DFT results

Within DFT (r2SCAN), KLaTc2O6 [P63/mmc] is found to have a theoretical E_g of 1.2 eV. Within DFT (r2SCAN), NbNiAs [Pnma] is found to have a mass density of 8.87 g/cm3, a signed distance to the hull of all other phases (positive above) of -34 meV per atom, a crystal binding energy relative to isolated atoms of 5.24 eV atom⁻¹ and a density of states at the Fermi energy of 0.15 per eV per atom. Within rev-vdW-DF2, zavaritskite (BiOF) [P4/nmm] is found to have a mass density of 9.20 g/cm3 and a signed distance to the hull of all other phases (positive above) of -31 meV per atom. Experimentally, it has a density of 9 g/cm³ (zavaritskite, measured specific gravity). Within r2SCAN0, CaSnF6 [R-3] is found to have a theoretical minimum direct energy gap of 9.66 eV, a mass density of 3.14 g/cm3 and a signed distance to the hull of all other phases (positive above) of -100 meV per atom.